DFT results

IrSn [Cmcm, no. 63] by optB86b-vdW → density of states within about 0.4 eV of the Fermi level 0.435 states/eV per atom
TaSe$_{2}$H [R3m, no. 160], nanosheet, layer number N = 1 by LDA → cleavage energy 0.20 J/m²
CdSn$_{2}$Te$_{3}$ [I4/mmm, no. 139], neutral Te$_{\mathrm{Sn}}$, relative to the pure elements, supercell of 30 atoms by LDA (remark: doubtful: it includes the strain energy of another functional's geometry) → formation energy 0.90 eV
Ti$_{6}$MoCu(100) surface [I4/mmm, no. 139], film thickness 8.6 Å by PBEsol → surface energy 1.96 J/m²
Cd$_{2}$Zn$_{3}$S$_{2}$Te$_{3}$ [R3m, no. 160] by PET-OMat-S (machine-learned potential) → bulk modulus 45 GPa
YbRu2Ge2 [I4/mmm] by PBEsol → density of states within about 0.4 eV of the Fermi level 3.157 states/eV per atom
In$_{5}$AlAs$_{2}$Sb$_{4}$ [Pm, no. 6], Sn$_{\mathrm{In}}$ (site 1 of 5), 1 of 10 replaced by SCAN+rVV10 → calculated gap between filled and empty levels 0.000 eV
TiIr5 [Cmmm], neutral Ir vacancy (site 3 of 3), 36-atom cell by r2SCAN+D3(BJ)-ATM → density of states within about 0.4 eV of the Fermi level 0.781 states/eV per atom
NaNiSO4F [C2/c], neutral F vacancy, 32-atom cell, from the pure elements by HSE06 (remark: not the ground state; doubtful: it includes the strain energy of another functional's geometry) → formation energy 5.05 eV
Sb$_{2}$SSe$_{2}$ [R3m, no. 160], nanosheet, number of layers: 2 by rVV10 (remark: doubtful) → electron affinity 5.77 eV
ZrSnSSe$_{3}$ [Pmn2$_{1}$, no. 31] by HSE06+D3(BJ) → calculated smallest direct gap 0.944 eV
Cd6Se5Te [Pmm2], neutral Te-on-Se antisite (site 2 of 3), 24-atom cell, from the pure elements by TM (remark: doubtful: it includes the strain energy of another functional's geometry) → formation energy 0.42 eV
NbMoS$_{3}$Se [Pm, no. 6] by LDA → density of states within about 0.2 eV of the Fermi level 0.588 states/eV per atom
Zn$_{4}$Ge$_{4}$TeSe$_{3}$ [P3m1, no. 156] by vdW-DF3-opt2 → density of states within about 0.4 eV of the Fermi level 0.358 states/eV per atom
WPtAu(100) surface [P4/nmm, no. 129], film thickness 5.5 Å by BLYP → work function 4.69 eV
CdSiP$_{2}$ chalcopyrite by PBEsol → volume 20.9 Å³ per atom
MgCdSe2 [P3m1], neutral Se vacancy (site 6 of 6), 48-atom cell, from the pure elements by HSE06 (remark: doubtful: it includes the strain energy of another functional's geometry) → formation energy 4.47 eV
PtAg7 [Fm-3m], neutral N interstitial, 32-atom cell by r2SCAN → largest shift of a host atom 0.168 Å
γ2-Mn$_{5}$Al$_{8}$, Ir$_{\mathrm{Al}}$ (next to 9 Al and 3 Mn), 1 of 16 replaced by SevenNet-l3i5 (machine-learned potential) → substitution energy -2.12 eV
Ti$_{5}$In(10$\bar{1}$0) surface [P$\bar{6}$2m, no. 189], film thickness 17.5 Å by HSE06 → work function 3.04 eV
Pt$_{3}$Pd$_{7}$(100) surface [C2/m, no. 12], film thickness 13.7 Å by PBEsol → surface energy 2.19 J/m²
MgY$_{3}$Ni$_{8}$ [Cm, no. 8], neutral V$_{\mathrm{Ni}}$ (site 2 of 4), relative to the pure elements, supercell of 36 atoms by HSE06 (remark: doubtful: it includes the strain energy of another functional's geometry) → formation energy 1.83 eV
CoAu3Cu2Sn6 [C2/m] by PBEsol (remark: without LO-TO splitting) → highest zone-center phonon 242 cm⁻¹
Cs$_{2}$CuBrCl$_{6}$(100) surface [I4/mmm, no. 139], film thickness 15.0 Å by SG4 → ionization energy 6.49 eV